First-principles data

According to BEEF-vdW on rev-vdW-DF2 geometries, an ordered monolayer of the thiol C6H6S (R-SH → RS* + ½ H2, R = phenyl) on pristine Pd(111) (5.09 × 10¹⁴ molecules/cm², 2 per cell) (remark: not checked against measurements; r2SCAN+rVV10's magnetism here may be an artefact) has a SAM formation energy per molecule vs the unfunctionalized surface and gas-phase precursor (negative if exothermic) of -0.90 eV and a work function Φ of the uncoated substrate of 5.48 eV.
According to TASK, an N vacancy with added 2 H near the interface of Si3N4 on the polar faces of Al0.25Ga0.75N (1.2 Å into the amorphous Si3N4 from interface 1, the metal face, (0001), of Al0.25Ga0.75N against Si3N4) (remark: one site in one model; a metastable level in HSE06; the defect moves or rebonds away from this site; the same calculation in HSE06 missed its lab check) has an ε(+3/+2) − E_VBM, Al0.25Ga0.75N of 1.73 eV.
According to HSE06+D3(BJ), (V_S + F) near the interface of monolayer MoS2 with an overlying amorphous SiO2 film (1.5 Å inside the MoS2 monolayer, measured from interface 1) (remark: one site in one model; this method missed its lab check) has a thermodynamic charge transition level ε(+1/0) relative to the valence band maximum of monolayer MoS2 of 1.06 eV and a thermodynamic charge transition level ε(0/-1) relative to the valence band maximum of monolayer MoS2 of 1.95 eV.
According to HSE06 on r2SCAN geometries, an O atom (neighbours Zn at 1.94 Å (which has 4 O), Zn at 1.96 Å (4 O), In at 2.10 Å (6 O); 3.28 Å from the defect) at an O vacancy holding one H (charge 0; as H on metal; the missing O was bonded to 2 In and 2 Zn; nearest metals In at 1.7 Å, In at 2.1 Å, Zn at 2.5 Å, Zn at 2.7 Å and Zn at 2.9 Å) in In-Ga-Zn oxide (amorphous, 5:1:6 metal atomic ratio) (remark: not checked against measurements; a learned potential made the glass; it may ionize in a larger cell; this form is never the stable one in HSE06) has an isotropic ¹⁷O hyperfine constant a_iso of -32.0 MHz, a smallest-magnitude ¹⁷O A-tensor principal component of -23.8 MHz, a ¹⁷O HFC tensor principal value of intermediate magnitude of -23.9 MHz and a largest-magnitude principal component of the oxygen-17 hyperfine interaction of -48.3 MHz.
According to HSE06 (partly with r2SCAN force constants) + T-matrix and Boltzmann transport, a Rh substitutional on In (RhIn) in rhombohedral GaInO4Zn (space group R3m) (ordered model, q = 0, orientational average) (remark: the same calculation in r2SCAN missed its lab check; the real, disordered material conducts heat much less well) has a phonon thermal conductivity at room temperature and a defect density of 1 × 10¹⁷ cm⁻³ of 24.6 W/(m K), a phononic thermal conductivity at room temperature with 1 × 10¹⁸ defects per cubic centimeter of 24.6 W/(m K), a lattice thermal conductivity at room temperature for a defect concentration of 1 × 10¹⁹ cm⁻³ of 24.5 W/(m K), a κ_ph (T = 300 K, N_def = 1 × 10²⁰ cm⁻³) of 23.4 W/(m K) and a lattice thermal conductivity at room temperature for a defect concentration of 1 × 10²¹ cm⁻³ of 18.6 W/(m K).
At the ωB97X-D3(BJ) level, the exit-channel complex of the gas-phase protolysis Sc(N(CH3)2)3 + HCOOH ⟶ Sc(N(CH3)2)2(HCOO) + HN(CH3)2 (singlet spin state) shows a scissile Sc–N bond distance of 2.31 Å, a MBO of the Sc–N bond that breaks in the reaction of 0.35, a scissile H–O bond distance of 4.42 Å, a MBO of the H–O bond that breaks in the reaction of 0.00, a d(Sc–O) for the bond formed by the reaction of 2.22 Å and a Mayer bond index of the Sc-O bond that the reaction creates of 0.91.
According to rev-vdW-DF2, the band of the bend of CH bonded to two C and Ir (mixed with the C-C stretch of CH bonded to two C and Ir; the 3rd highest in wavenumber of 6 such; 2 modes per cell) at the reacting site after the step RuCp2 → Ru(C5H5)* + C5H5* on (2×2)-O/Ir(111), 0.25 ML in fcc hollow sites (1.0 nm² surface cell) (remark: not checked against measurements; the product may have lower forms) has an out-of-plane IR intensity per cell of 0.0 km/mol.
At the PW6B95-D3(BJ)//ωB97X-D3(BJ) level, the encounter complex for gas-phase conversion of SiH2F2 and BH3 into SiH3F and BH2F by ligand exchange (singlet spin state) (remark: not checked against measurements) shows a ΔH(298 K) relative to separated reactants of -74.3 kJ mol⁻¹.